Computed values

Na2Al2STeSe2 (C2); DFT (r2SCAN); mean bond length between the Na site and its 4 nearest neighbours: 2.941 Å
potassium sodium lead oxide (K2Na2PbO4) (#12); hybrid DFT (HSE06); mean bond length between the Na site and its 4 nearest neighbours: 2.262 Å